DFT results

RPBE//rev-vdW-DF2 predicts that SiH3N(CH3)2* scission to SiH2N(CH3)2* + H* over Ni-terminated δ-phase Ni2Si (100) (lattice axes b < a < c) carrying 2.9 preadsorbed PF3 per nm² (1.05 nm² cell) (remark: the layer rearranges into a higher form than its reference, and a lower one may exist) has a TS energy vs. gas-phase reactant of -0.39 eV and a transition-state destabilization relative to the clean surface, both energies referenced to the gas (positive = less stable) of 0.68 eV.
optB88-vdW//rev-vdW-DF2 predicts that adsorbed SiH3 on Si-terminated NiSi2(111) carrying 13.0 pre-adsorbed Ni per nm² (1.15 nm² cell) (remark: the same calculation in rev-vdW-DF2 missed its lab check on clean surfaces) has a formation energy relative to SiH4(g) and H2(g) of -1.60 eV and a change in adsorbate binding energy from the clean surface (positive = weakened, negative = strengthened) of -0.93 eV.